Computed values

At the LDA (VWN) level, AlGa2As3 (P3m1, no. 156) (-2.25% biaxial strain in the (0001) plane) shows a harmonic mean of the directional hole effective masses of 0.120 m0.

At the DFT (LDA) level, TaK2SbO6 (P4/mmm, no. 123) (remark: doubtful: the gap is so narrow that the bands may be inverted) shows a harmonic mean of the directional hole effective masses of 1.512 m0.

According to PBE+D3(BJ), Bi5Sb3Se12 (Pm, no. 6) (+1.8% shear strain between [100] and [010]) has a harmonic mean of the directional hole effective masses of 2.447 m0, an E_strain of 0.754 meV atom⁻¹ and a shearing stress of 0.498 GPa.

According to DFT-PBEsol, ZnHgS2 (P3m1, no. 156) (at 3 GPa) has a harmonic mean of the directional hole effective masses of 0.199 m0.